Computed values

compound  case  theory  remark  result
a parallel bilayer of CdI2-type ZnBr2 on ZrSe2 in AbC BcA stacking  sites lettered from the bottom, anions in capitals, strained to a common lattice  optB86b-vdW  not checked against measurements  valence band maximum relative to the vacuum above -5.606 eV; conduction band minimum relative to the vacuum above -5.252 eV
P-stacked heterobilayer of GaSe-structured InS over ZrSe2 with the AbC BccB stacking sequence  stacking written from the bottom layer up, anion sites capitalized, lattice mismatch fully accommodated by strain  rev-vdW-DF2 with spin-orbit coupling  not checked against measurements  valence band maximum relative to the vacuum above (at Γ) -5.770 eV; share of the valence band maximum on layer 1 from the bottom 100 %; share of the valence band maximum on layer 2 from the bottom 0.00 %; conduction band minimum relative to the vacuum above (at M) -5.351 eV; share of the conduction band minimum on layer 1 from the bottom 99 %; share of the conduction band minimum on layer 2 from the bottom 1 %
bilayer GaS (parallel, AbbA BccB stacking)  at 4 GPa vertical pressure, sites listed from the bottom up, capitals for anions  optB86b-vdW  not checked against measurements  valence band maximum relative to the vacuum above -5.879 eV; conduction band minimum relative to the vacuum above -4.065 eV
a parallel bilayer of CdI2-type ZnCl2 on GaS in AbbA CaB stacking  sites lettered from the bottom, anions in capitals, strained to a common lattice  DFT-LDA  not checked against measurements  valence band maximum relative to the vacuum above -6.318 eV; conduction band minimum relative to the vacuum above -3.880 eV